DFT results

ordered AlP0.5As0.5 [No. 160], in the Ga2PAs lattice | DFT (PBE) | elastic stiffness constant C33 147.5 GPa | elastic stiffness constant C44 38.13 GPa | νH 0.253 | polycrystalline longitudinal sound velocity 6.621 km/s | aggregate shear-wave velocity VS 3.805 km/s | Debye temperature (elastic) 447.4 K
MoReSSe3 [P3m1] | DFT-LDA | density of electronic states g(E) within roughly 0.2 eV on either side of the Fermi level 0.581 states/eV per atom
copper cadmium gallium sulfide CuCd2GaS4 [No. 121] | r2SCAN meta-GGA | calculated bandgap 0.98 eV
neodymium zinc titanium oxide Nd2ZnTiO6 [No. 123], at 15 gigapascals | HSE06 hybrid DFT | max. atomic spin moment ms 2.899 Bohr magnetons
MnPS3, nanosheet | WC (remark: not the ground state) | max. atomic spin moment ms 4.039 Bohr magnetons
ruthenium palladium nickel germanide RuPdNi2Ge4 [No. 6] | r2SCAN meta-GGA | density of electronic states g(E) within roughly 0.2 eV on either side of the Fermi level 0.326 states/eV per atom
cadmium hafnium titanium oxide Cd2HfTiO6 [No. 146], +2% (0001) biaxial strain | DFT (PBEsol) | relative change in the (0001) interplanar spacing -2.224 %
MoSeS [No. 12], +2% equibiaxial strain in (100), other strain components zero | PBE+D3(BJ) | hole effective mass (harmonic mean over directions) 0.753 m0 | elastic strain energy 10.76 meV per atom | avg. in-plane stress (+ = tension) 4.668 GPa
ordered AlSb0.75P0.25 [No. 215], in the Ga4Sb3P lattice | DFT (PBEsol) | modulus of rigidity (Hill average) 31.83 GPa | Hill Young's modulus EH 82.36 GPa | elastic stiffness constant C11 95.67 GPa | elastic stiffness constant C12 51.98 GPa | elastic stiffness constant C44 40.96 GPa
GeCSi2O8 [No. 143] | DFT (PBE) | calculated bandgap 4.04 eV
LaPrZn6Si4 [P6/mmm], -2.4% biaxial strain in the (0001) plane | DFT (PBEsol) | average volume per atom 16.9 Å³/atom
ordered Cd0.5Zn0.5S [No. 115], at 3 gigapascals | DFT (PBE) | electron effective mass m* 0.16 m0